{"formula": "CaAgMo2O8", "sg": "P1", "case": "NSP calculation", "xc": "r²SCAN+U", "formation enthalpy [eV/atom]": -1.92}
{"formula": "In8SbAs7", "sg": "F-43m", "case": "(110) surface", "xc": "r²SCAN+rVV10", "EA (semi-local DFT) [eV]": 4.87, "ionisation energy I at the semilocal level [eV]": 4.96}
{"formula": "SnSO4", "sg": "Pnma", "case": "(100) surface", "xc": "r2SCAN meta-GGA", "remark": "about 1.5 eV less on a face of like energy; the crystal distorts in a learned potential", "ionisation energy I at the semilocal level [eV]": 8.28, "EA (semi-local DFT) [eV]": 3.57}
{"formula": "Tl3V5O14", "sg": "P31m", "case": "(3-1-21) surface", "xc": "r²SCAN+U+rVV10", "surface energy σ [J m-2]": 0.64}
{"formula": "MgHf2N3", "sg": "Immm", "case": "(130) surface", "xc": "r2SCAN meta-GGA", "surface energy σ [J m-2]": 1.53}
{"formula": "Cu16InB15Se16S16", "sg": "P1", "xc": "r²SCANh", "density [g cm⁻³]": 5.03}
{"formula": "Rb2GeBr4(100) surface", "sg": "Pnma", "xc": "r2SCAN meta-GGA", "surface energy σ [J m-2]": 0.11}
{"formula": "Cs2TiS3", "sg": "Cmcm", "xc": "r²SCAN+rVV10", "cell volume per atom [Å³/atom]": 30.6}
{"formula": "W2FeNiB2", "sg": "Pmn21", "xc": "r2SCAN meta-GGA", "bulk modulus B0 [GPa]": 310}
{"formula": "MnFe3Si2", "sg": "P-3m1", "xc": "r2SCAN meta-GGA", "density [g cm⁻³]": 7.27, "cohesive energy [eV/atom]": 4.65, "electronic density of states at the Fermi level N(EF) [per eV per atom]": 0.425}
{"formula": "Th2Ni2Bi", "sg": "P4/mbm", "xc": "r2SCAN meta-GGA", "density [g cm⁻³]": 11.80, "decomposition energy (negative if stable) [meV/atom]": 18, "cohesive energy [eV/atom]": 5.23, "electronic density of states at the Fermi level N(EF) [per eV per atom]": 0.61}
{"formula": "Sr13Nd3Al8Ta8O48", "sg": "F-43m", "xc": "r2SCAN meta-GGA", "density [g cm⁻³]": 7.04, "decomposition energy (negative if stable) [meV/atom]": 58, "electronic density of states at the Fermi level N(EF) [per eV per atom]": 0.22}
{"formula": "TiW2Au", "sg": "P4/nmm", "xc": "r2SCAN meta-GGA", "bulk modulus B0 [GPa]": 222}
{"formula": "Ti10Si3B17", "sg": "Cmcm", "case": "element: Si", "xc": "DFT (PBEsol)", "specific surface energy of the easiest face in its most favourable termination [J m-2]": 1.74, "Φ (lowest-energy face, lowest-energy termination) [eV]": 4.73, "silicon share of the lowest-energy facet viewed down the surface normal [%]": 100}
{"formula": "Hf4ZrC4", "sg": "I4/m", "xc": "r2SCAN meta-GGA", "modulus of rigidity [GPa]": 153, "elastic modulus [GPa]": 366}
{"formula": "TiGe2O6", "sg": "Cc", "xc": "r2SCAN meta-GGA", "total magnetic moment per atom [μ_B/atom]": 0.00}